DFT results

Calculations on Mo$_{2}$TiSb in No. 131 with SevenNet-0 (machine-learned potential) yield an energy of formation of -0.3 eV/atom.